Computed values

(110) facet of CoAl, Al/Co-terminated, with adsorbed NH, 0.91 nm² cell
functional: RPBE//rev-vdW-DF2
remark: not checked against measurements; the surface itself rearranges; may be far too high, as forms that rebuild the surface were set aside
mean reaction energy per adsorbate for forming the adlayer from NH3(g) and H2(g), at 15.4 nm⁻²: 0.99 eV

aqueous cleavage of the Si-Si bond of Si(SiH3)(NH2)(OH)-SiH3 (a cluster model of silicon with nitrogen) by OH⁻, 3 further explicit waters, etchant at 1 mol/L, associative path
functional: DLPNO-CCSD(T)/CBS//B3LYP-D4 plus ωB97M-V/SMD solvation
remark: this method missed its lab check
reactant-complex free energy at 25 °C, referenced to the free reactants: -10.5 kJ/mol
free energy of the Si–O bond-forming transition state TS1 relative to the isolated reactants at 25 °C: 44.6 kJ/mol
ΔG of the first intermediate (adduct) vs. separated reactants at 25 °C: 14.3 kJ/mol
Gibbs free energy ΔG at 25 °C of the second transition state, in which the Si–Si bond breaks, referenced to infinitely separated reactants: 19.1 kJ/mol
Gibbs free energy change at 25 °C from the separated reactants to the second intermediate, with the bond broken and a new group bonded to the central atom: -11.0 kJ/mol
G_rel of the 3rd TS (H transfer, T = 25 °C, zero at separated reactants): -2.3 kJ/mol

hexagonal La2O3 (P-3m1), pair made of a La monovacancy and N incorporated on the O sublattice, in its lowest form at each charge
functional: r²SCAN
remark: the supercell may bias an open shell's anisotropy; not checked against measurements
lowest principal value of the elastic dipole tensor for q = +1, EF = E_VBM (positive = expansive): -4.0 eV
elastic dipole tensor, middle principal component, q = +1, EF at VBM, positive if the defect expands the lattice: -1.7 eV
largest principal value of the elastic dipole tensor in charge state +1 with the Fermi level at the VBM (positive for lattice expansion): 5.1 eV

BH2N(CH3)2 adsorbed on Mo(110)
functional: RPBE//rev-vdW-DF2
remark: the same calculation in rev-vdW-DF2 missed its lab check on binding energies
harmonic free energy of adsorption at 10 Pa and 200 °C: -0.01 eV
harmonic free energy of adsorption at 10 Pa and 300 °C: 0.27 eV
harmonic free energy of adsorption at 10 Pa and 400 °C: 0.55 eV

diamond cubic Si (Fd-3m), S on Si's site next to interstitial Ni, net spin 0 μB at charge 0 and 1 μB at charge -1, in a metastable form at charge 0
functional: HSE06
remark: it has rearranged away from the named sites; such values missed their lab check
relaxation energy in charge state 0, from the equilibrium geometry of charge state -1: 0.11 eV
Huang–Rhys factor S for relaxation in charge state 0 from the geometry of charge state -1: 5.3
energy of the effective phonon mode at charge 0, 1D configuration coordinate for the 0/-1 transition: 21 meV
relaxation energy in charge state -1, from the equilibrium geometry of charge state 0: 0.11 eV
Huang–Rhys factor S for relaxation in charge state -1 from the geometry of charge state 0: 5.3
energy of the effective phonon mode at charge -1, 1D configuration coordinate for the 0/-1 transition: 21 meV

layer-ordered wurtzite AlN with Sc on 41.7% of cation sites, all in every second (0001) cation layer, stress-free, Al28Sc20N48 cell, lowest unconstrained path found for polarization reversal in 48 formula units
functional: HSE06 on r²SCAN+rVV10 geometries
remark: not checked against measurements
switching barrier Eb: 66.4 meV per formula unit

reaction Al(N(CH3)2)(Me-amd)* → Al(N(CH3)2)* + Me-amd* on Al-terminated θ-CuAl2(001), Me-amd: N,N'-dimethylacetamidinate
functional: RPBE//rev-vdW-DF2
remark: this method puts whole depositions too far uphill
ΔE_rxn (species adsorbed separately): -0.67 eV

Co/Cu(100) (single adatom, 1.5% biaxial tensile strain)
functional: transition-state theory on PBEsol with r²SCAN+rVV10's prefactor
remark: not checked against measurements
single-path hopping rate in the most favorable direction at 25 °C: 0.16 s⁻¹
single-path hopping rate in the most favorable direction at 100 °C: 80 s⁻¹
single-path hopping rate in the most favorable direction at 250 °C: 92000 s⁻¹
single-path hopping rate in the most favorable direction at 400 °C: 4.6e+06 s⁻¹

substitutional F at the O site in amorphous InGaZnO4 quenched at 3 K/ps, at an O site originally bonded to Ga at 1.85 Å, Zn at 1.96 Å, In at 2.16 Å, In at 2.38 Å
functional: HSE06
remark: a learned potential made the glass; not checked against measurements; one site in one model
reaction energy for filling the oxygen vacancy with ½F2 (charge state 0 → +1, Fermi level at the CBM, negative if favorable): -3.66 eV
reaction energy for filling the oxygen vacancy with ½F2 (charge state +2 → +1, Fermi level at the CBM, negative if favorable): -5.30 eV

2H-MoSe2 (P63/mmc), Re on Mo's site
functional: HSE06
most positive stable charge state: 1 e

the gas-phase ion-pair formation e⁻ + CrOBr2 → CrBr2⁺ + O⁻ + e⁻
functional: CCSD(T)//ωB97X-D3(BJ)
remark: not checked against measurements; some of this molecule's thresholds have a large triples correction; spin-contaminated
Eth (thermochemical, 0 K): 12.96 eV

third intermediate in the aqueous cleavage of the Si-O bond of Si(OSiH3)F2-OSiH3 (a cluster model of SiO2) by HF2⁻, 3 further explicit waters, etchant at 1 mol/L, associative path; at this point: adduct
functional: ωB97M-V/SMD//B3LYP-D4
Si(central)–O(leaving) Wiberg index: 0.37
IAO-derived charge of the silicon center: 1.96 e
leaving O atom charge (IAO): -0.84 e

elementary step CH3NH2* → CH2NH2* + H* on the Si-terminated (011) surface of MnP-type RhSi (axes b < a < c)
functional: r²SCAN+rVV10//rev-vdW-DF2
remark: the same calculation in rev-vdW-DF2 missed its lab check
forward barrier Ea,fwd, referenced to the adsorbed reactant: 1.57 eV
apparent activation energy relative to the gas-phase reactant: -0.05 eV

Si substituting for one Ta atom at a depth of 0.8 Å in Si-terminated TaSi2(10-12), Si relaxes off the site
functional: rev-vdW-DF2
remark: this method missed its lab check on pure metals
substitution energy E_sub (Si on the Ta site, elemental solid reference states): 2.39 eV
segregation energy ΔE_seg referenced to a like site 4.2 Å beneath the surface (negative values favour this site): -1.53 eV

Ru(0001) surface carrying 11.9 adsorbed nitrogen atoms per nm², with no termination before adsorption, 0.76 nm² cell
functional: r²SCAN+rVV10
remark: a rebuilt layer, which a real surface needn't reach
average Bader charge, before surface modification, on surface Ru atoms that receive 1 added N: -0.01 e
mean Bader charge of surface Ru bonded to 1 added N, after modification: 0.30 e
starting mean length of the surviving Ru–Ru back bonds at surface Ru to which 1 added N will be bonded: 2.659 Å
⟨d(Ru–Ru)⟩ of the intact back bonds after modification for surface Ru bonded to 1 of the added N atoms: 2.680 Å

zinc- and silicon-codoped wurtzite GaN, with 16.7% and 16.7% of cation sites occupied, respectively, (0001) film at +2% biaxial strain, one quasi-random Ga32Zn8Si8N48 cell
functional: r²SCAN+rVV10
remark: this method missed its lab check
ordinary component of the high-frequency dielectric tensor, E ⊥ c: 5.45
high-frequency dielectric constant parallel to the c axis: 5.49

hydroxylated m-HfO2(-111) slab with 2.3 singly coordinated and 2.3 bridge-bonded OH groups per nm² of surface, C atom (in C2H5S; bonded to 3 H and C) of the adsorbed product of the step OH* + EtSH → SEt* + H2O, coverage 0.76 per nm²
functional: PBEsol ΔSCF on r²SCAN+rVV10 geometries
remark: not checked against measurements; the product may have lower forms
Eb(C 1s) − Eb(1s of C bonded to 3 H and C in gaseous EtSH): -1.30 eV

α-cristobalite SiO2(101) surface with 4.9 single silanol groups per nm², Cl atom (in C2H5Cl3Mo; bonded to Mo; accepting an H bond from O) of the adsorbed product of the step O-MoCl4* + BEt3 → O-MoEtCl3* + BEt2Cl (earlier: MoCl5 binds at O-H and loses Cl as HCl), coverage 0.61 per nm²
functional: HSE06 ΔSCF on r²SCAN+rVV10 geometries
remark: its lab check passed, but had no case like this; the product may have lower forms
BE(Cl 2p3/2) relative to E_vac of the surface prior to adsorption (single-line experimental calibration): 205.27 eV

the reaction NH3* + F* → NH2* + HF* on Si-terminated IrSi(011) (axes b < a < c)
functional: rev-vdW-DF2
remark: not checked against measurements
ΔE_rxn (species adsorbed separately): 1.64 eV

the gas-phase dissociative ionization e⁻ + SeBr(NH2) → SeBr + NH2⁺ + 2 e⁻
functional: PBE0-D3(BJ)//ωB97X-D3(BJ)
remark: not checked against measurements
Eth (thermochemical, 0 K): 13.60 eV

wurtzite Al0.67Sc0.33N alloyed with Ga at 8.33% of the cation sites, (0001) film at -2% biaxial strain, one quasi-random Al28Sc16Ga4N48 cell, uniform polarization reversal through the layered hexagonal structure
functional: LDA
remark: not checked against measurements
switching barrier Eb: 347.0 meV per formula unit
energy difference between the reversed and initial states at fixed dopant positions: 1.5 meV per formula unit

O interstitial at the coincidence-lattice interface between Si-terminated CoSi2(111) and Ti(0001), one solute atom per 0.86 nm², matched at 7:12 surface cells, rotated by 10.9°, Ti strained by -2.2% and -2.2%
functional: PBEsol
remark: the same calculation in r2SCAN missed its lab check; an idealized interface, with no sites tried inside the Ti; the partner has distorted; the fracture surfaces are metastable; the interface was relaxed in a higher electronic state; the conductor would break within itself first
Rice-Wang ΔW_sep per solute, solute retained on the cleaved Ti surface (< 0 embrittling): -0.34 eV

Ni(Me-amd)2 adsorbed on Ni-terminated δ-Ni2Si(100) (axes b < a < c), Me-amd: N,N'-dimethylacetamidinate
functional: detailed balance with unit sticking on r²SCAN+rVV10//rev-vdW-DF2
remark: the same calculation in rev-vdW-DF2 missed its lab check on binding energies
log10 of the thermal desorption rate constant k_des in s⁻¹ at 200 °C: -26.9
log10 of the thermal desorption rate constant k_des in s⁻¹ at 300 °C: -18.5
log10 of the thermal desorption rate constant k_des in s⁻¹ at 400 °C: -12.6

ordered Ge0.25Si0.75 (P-4m2), interstitial Co atom, an ordered alloy
functional: HSE06
remark: this charge state isn't settled
shortest Co–Si bond length, q = +1: 2.43 Å